DFT results

Crystal & Case & Method & Result \\
\hline
gaseous Pd(NH2)(hfac) & name: amido(hexafluoroacetylacetonato)palladium & ωB97M-V//ωB97X-D3(BJ) & N 2p contribution to the hole orbital after ionisation without geometry relaxation 58 %; Pd 4d contribution to the hole orbital after ionisation without geometry relaxation 28 %; O 2p contribution to the hole orbital after ionisation without geometry relaxation 5 %; N 2s contribution to the hole orbital after ionisation without geometry relaxation 4 %; hole-orbital RMS radius (vertical ionisation) 1.6 Å \\
gaseous Sc(NMe2)3 & name: tris(dimethylamido)scandium & ωB97M-V//ωB97X-D3(BJ) & N 2p contribution to the hole orbital after ionisation without geometry relaxation 73 %; H 1s contribution to the hole orbital after ionisation without geometry relaxation 18 %; hole-orbital RMS radius (vertical ionisation) 1.8 Å \\